Crystal & System & Functional & Remark & Lower end of the W–W bond-length range [Å] & d$_{max}$(W–W) [Å] & r(W_surf–I_ads) [Å] \\
\hline
bare W(110) slab & surface W atom (bonded to 10 W, and to I of the adsorbate; level with the adsorbate-free surface's top heavy atom; one of 4 alike) beside reacted SiH2I2 (split into SiH2 (on W) and 2 × I (on W)), adsorbate coverage of 0.88 per nm² & r²SCAN+rVV10 & other products may be lower & 2.67 & 3.15 & 2.80 \\